SnZrBr6 in R-3 by PET-OMAD-S (machine-learned potential) -> C44 14.14 GPa, νH 0.236, longitudinal wave speed cL in a polycrystal 2.542 km s⁻¹, polycrystalline transverse sound velocity 1.494 km s⁻¹, Debye temperature (elastic) 156.2 K
NbGe2 in I4/mmm by PET-OMAD-S (machine-learned potential) -> C44 123.4 GPa, νH 0.221, longitudinal wave speed cL in a polycrystal 5.660 km s⁻¹, polycrystalline transverse sound velocity 3.387 km s⁻¹, Debye temperature (elastic) 443.1 K
Bi2O2BrI in P4mm by PET-OMat-S+D3(BJ) (machine-learned potential) -> C44 10.49 GPa, νH 0.276
SrMgTiPt2 in I-4m2 by MACE-MPA-0 (machine-learned potential) -> C44 26.26 GPa, νH 0.345, longitudinal wave speed cL in a polycrystal 3.539 km s⁻¹, polycrystalline transverse sound velocity 1.722 km s⁻¹, Debye temperature (elastic) 206.7 K
Ta3TiC2Sn2 in P3m1 by GGA-PBEsol -> C44 107.1 GPa, νH 0.300, longitudinal wave speed cL in a polycrystal 4.340 km s⁻¹, polycrystalline transverse sound velocity 2.320 km s⁻¹, Debye temperature (elastic) 311.6 K
InB5P3Sb3 in P3m1 by MACE-MPA-0 (machine-learned potential) -> C44 8.44 GPa, νH 0.337
HfTaMg2 in P4/mmm by PET-OMat-S (machine-learned potential) -> C44 71.80 GPa, νH 0.315
Na2CaSnCl6 in R3 by PET-OMAD-S (machine-learned potential) -> C44 11.27 GPa, νH 0.344, longitudinal wave speed cL in a polycrystal 3.767 km s⁻¹, polycrystalline transverse sound velocity 1.838 km s⁻¹, Debye temperature (elastic) 205.7 K
TiRhCuGa in F-43m by BEEF-vdW -> C44 72.88 GPa, νH 0.397
La2PtPd in Fm-3m by GGA-PBEsol -> C44 13.98 GPa, νH 0.408, longitudinal wave speed cL in a polycrystal 3.291 km s⁻¹, polycrystalline transverse sound velocity 1.296 km s⁻¹, Debye temperature (elastic) 152.8 K
ordered Mg0.5Zn0.5Y in Fm-3m by GGA-PBEsol -> C44 41.97 GPa, Drude ħω_p (rms average over x, y and z) 2.954 eV, (ρλ)_avg over directions 15.66 10⁻¹⁶ Ω m², νH 0.286, longitudinal wave speed cL in a polycrystal 4.331 km s⁻¹, polycrystalline transverse sound velocity 2.370 km s⁻¹
LaInAlGe2 in P3m1 by PET-OMAD-S (machine-learned potential) -> C44 37.02 GPa, νH 0.316, longitudinal wave speed cL in a polycrystal 4.057 km s⁻¹, polycrystalline transverse sound velocity 2.106 km s⁻¹, Debye temperature (elastic) 244.2 K
Sc3In2YN6 in P-3m1 by PET-OMAD-S (machine-learned potential) -> C44 94.17 GPa, νH 0.242, longitudinal wave speed cL in a polycrystal 7.267 km s⁻¹, polycrystalline transverse sound velocity 4.239 km s⁻¹, Debye temperature (elastic) 609.4 K
HfNi2Si2 in I4/mmm by PET-OMAD-S (machine-learned potential) -> C44 90.65 GPa, νH 0.327, longitudinal wave speed cL in a polycrystal 5.503 km s⁻¹, polycrystalline transverse sound velocity 2.790 km s⁻¹, Debye temperature (elastic) 393.4 K
Ir2CuAl in Fm-3m by LDA -> C44 161.9 GPa, νH 0.316, longitudinal wave speed cL in a polycrystal 5.247 km s⁻¹, polycrystalline transverse sound velocity 2.722 km s⁻¹, Debye temperature (elastic) 386.9 K
CdSnCl6 in R-3 by SevenNet-l3i5 (machine-learned potential) -> C44 13.01 GPa, νH 0.278, longitudinal wave speed cL in a polycrystal 3.311 km s⁻¹, polycrystalline transverse sound velocity 1.837 km s⁻¹, Debye temperature (elastic) 205.8 K